Simulation summary

[HSE06] F on O's site in amorphous InGaZnO4 of low density (5.53 g/cm³), at an O site originally bonded to Ga at 1.86 Å, Zn at 1.94 Å, In at 2.32 Å, In at 2.40 Å (remark: a learned potential made the glass; not checked against measurements; one site in one model): (+1/−1) CTL below the CBM = -0.51 eV